With PBE+D3(BJ), we obtain for W4S7Se in No. 6 (-2.4% (001) biaxial strain) a lattice constant a of 5.355 angstrom, a cell parameter along the b axis of 3.093 angstrom, a lattice parameter c of 12.34 angstrom, a ρ_calc of 8.441 g/cm³, an average distance from each atom to its closest neighbor of 2.403 angstrom and a shortest W–X distance (X in the first shell) of 2.388 angstrom.
With GGA-PBEsol, we obtain for kesterite CZTSe (+2.4% (001) biaxial strain) a lattice constant a of 5.802 angstrom, a lattice parameter c of 10.97 angstrom, a ρ_calc of 5.637 g/cm³, an average distance from each atom to its closest neighbor of 2.438 angstrom, a shortest Sn–X distance (X in the first shell) of 2.600 angstrom and a maximum distance from Sn to its first-shell neighbors of 2.600 angstrom. When unstrained Cu2ZnSnSe4 (I-4) is measured, a = 5.696, c = 11.385 Å (powder, XRD). When unstrained Cu2ZnSnSe4 (tetragonal, I-4) is measured, the density is 5.68 g/cm³ (experimental).
With GGA-PBEsol, we obtain for TaLaBa2O6 in No. 12 a lattice constant a of 10.49 angstrom, a cell parameter along the b axis of 6.063 angstrom, a lattice parameter c of 6.148 angstrom, a ρ_calc of 7.173 g/cm³, an average distance from each atom to its closest neighbor of 2.178 angstrom and a β (conventional cell) of 125.1 degrees.
With GGA-PBE, we obtain for Ni17Co6Zr6 in No. 225 a lattice constant a of 11.46 angstrom.
Calculations on a sheet of carbon with GGA-PBE yield a lattice constant a of 2.466 angstrom, an average distance from each atom to its closest neighbor of 1.424 angstrom, a geometric thickness (center to center of the outermost atoms) of 0.000 angstrom, a shortest C–X distance (X in the first shell) of 1.424 angstrom and a maximum distance from C to its first-shell neighbors of 1.424 angstrom.
Calculations on NbInS4 in No. 187 (+0.8% (0001) biaxial strain) with PBE+D3(BJ) yield a lattice constant a of 3.428 angstrom, a lattice parameter c of 11.94 angstrom, a ρ_calc of 4.594 g/cm³, an average distance from each atom to its closest neighbor of 2.550 angstrom, a shortest Nb–X distance (X in the first shell) of 2.496 angstrom and a maximum distance from Nb to its first-shell neighbors of 2.496 angstrom.
Calculations on B5P3Sb2 in No. 160 with r²SCAN yield a lattice constant a of 3.418 angstrom, a lattice parameter c of 42.04 angstrom, a ρ_calc of 4.574 g/cm³ and an average distance from each atom to its closest neighbor of 2.007 angstrom.
Calculations on δ-molybdenum mononitride in No. 186 (+1% [0001] uniaxial strain) with GGA-PBE yield a lattice constant a of 5.728 angstrom, a lattice parameter c of 5.729 angstrom, a ρ_calc of 8.974 g/cm³, an average distance from each atom to its closest neighbor of 2.154 angstrom, a shortest Mo–X distance (X in the first shell) of 2.138 angstrom and a maximum distance from Mo to its first-shell neighbors of 2.238 angstrom. As measured, unstrained MoN (hexagonal) has a density of 9.18 g/cm³ (theoretical density). As measured, unstrained MoN (hexagonal, N superlattice, P63mc) has a = 5.725, c = 5.608 Å.
With rev-vdW-DF2, we obtain for CuCoTe3 in No. 12 (+2% (001) biaxial strain) a lattice constant a of 6.842 angstrom, a cell parameter along the b axis of 3.955 angstrom, a lattice parameter c of 16.67 angstrom, a ρ_calc of 7.508 g/cm³, an average distance from each atom to its closest neighbor of 2.576 angstrom and a shortest Co–X distance (X in the first shell) of 2.381 angstrom.
With GGA-PBE, we obtain for HfZr3O8 in Immm a lattice constant a of 6.515 angstrom, a cell parameter along the b axis of 6.920 angstrom, a lattice parameter c of 6.928 angstrom, a ρ_calc of 6.168 g/cm³ and an average distance from each atom to its closest neighbor of 2.109 angstrom.
With GGA-PBEsol, we obtain for magnesium germanium nitride in No. 160 (+1.6% (0001) biaxial strain) a lattice constant a of 3.251 angstrom, a lattice parameter c of 16.10 angstrom, a ρ_calc of 4.225 g/cm³, an average distance from each atom to its closest neighbor of 1.888 angstrom, a shortest Mg–X distance (X in the first shell) of 2.010 angstrom and a maximum distance from Mg to its first-shell neighbors of 2.143 angstrom. Experiment gives unstrained MgGeN2 (Pna21) a density of 4.41 g/cm³ (X-ray density, X-ray powder diffraction).
With GGA-PBE, we obtain for TaCuS2 in P63mc (-1.5% biaxial strain in the (0001) plane) a lattice constant a of 3.325 angstrom, a lattice parameter c of 13.48 angstrom, a ρ_calc of 7.939 g/cm³, an average distance from each atom to its closest neighbor of 2.310 angstrom, a shortest S–X distance (X in the first shell) of 2.210 angstrom and a maximum distance from S to its first-shell neighbors of 2.512 angstrom.
With GGA-PBEsol, we obtain for Hg3Cd3S3TeSe2 in No. 157 a lattice constant a of 7.416 angstrom, a lattice parameter c of 6.995 angstrom, a ρ_calc of 6.583 g/cm³ and an average distance from each atom to its closest neighbor of 2.578 angstrom.
Calculations on SnZn4SiO8 in No. 216 with r²SCAN yield a lattice constant a of 8.411 angstrom, a ρ_calc of 5.986 g/cm³, an average distance from each atom to its closest neighbor of 1.876 angstrom, a shortest O–X distance (X in the first shell) of 1.679 angstrom and a maximum distance from O to its first-shell neighbors of 2.039 angstrom.
Calculations on Mo3WN4 in No. 187 (-3% (0001) biaxial strain) with GGA-PBE yield a lattice constant a of 2.775 angstrom, a lattice parameter c of 11.64 angstrom, a ρ_calc of 11.29 g/cm³, an average distance from each atom to its closest neighbor of 2.138 angstrom, a shortest N–X distance (X in the first shell) of 2.115 angstrom and a maximum distance from N to its first-shell neighbors of 2.232 angstrom.
With PBE+D3(BJ), we obtain for GaIn3Se3S in No. 156 (-1.2% (0001) biaxial strain) a lattice constant a of 3.881 angstrom, a lattice parameter c of 16.49 angstrom, a ρ_calc of 5.274 g/cm³, an average distance from each atom to its closest neighbor of 2.574 angstrom, a shortest S–X distance (X in the first shell) of 2.535 angstrom and a maximum distance from S to its first-shell neighbors of 2.535 angstrom.